r2SCAN meta-GGA predicts that Hf_Si at the 90° Shockley partial in Si [Fd-3m] (Burgers vector 1/6⟨112⟩, line along ⟨110⟩, glide plane (111), core structure: glide set, with the single-period reconstruction, one defect per 15.4 Å of line) has a nearest-neighbor distance of Hf at the dislocation core, charge state 0 of 2.57 Å, a Löwdin charge on Hf at the dislocation core in charge state 0 of 0.46 e, a core-centre distance of the minimum-energy site, charge 0 of 0.9 Å and an excess Voronoi volume, in the undecorated dislocation core, of the lowest-energy site for defect charge 0 of -1.2 %. DFT (PBEsol) gives substitutional Hf on the Pt site at the 1/2⟨110⟩ 60° dislocation in Pt [Fm-3m] (Burgers vector 1/2⟨110⟩, line along ⟨110⟩, glide plane (111), one defect per 8.3 Å of line) a dNN(Hf) in the bulk of 2.75 Å and a Löwdin charge of Hf in the bulk of 0.02 e.